Computed values

With rev-vdW-DF2, we obtain for the band of the Si-H stretch of SiH bonded to Ge and two Si (one mode per cell) at the reacting site before the step Cl* + H* → HCl(g) (at two bonded surface atoms (Ge-Cl and Ge-H)) on otherwise H-saturated Si(110) surface (lateral cell size 1.3 nm²) a harmonic vibrational wavenumber ν̃ of 2085 cm-1.
Calculations on the band of the Si-O stretch of O bonded to Hf and Si (the lower in wavenumber of 2 such; one mode per cell) at the reacting site after the step O-H* + O-Hf(NEtMe)3* → (O)2Hf(NEtMe)2* + HNEtMe (earlier: Hf(NEtMe)4 binds at O-H and loses NEtMe as HNEtMe) on amorphous SiO2 with 4.1 OH per nm² (1.5 nm² cell) with DFT-PBEsol (remark: such values missed their lab check in r2SCAN+rVV10; one small patch, and a learned potential made the glass; the product may have lower forms) yield a harmonic vibrational wavenumber ν̃ of 940 cm-1.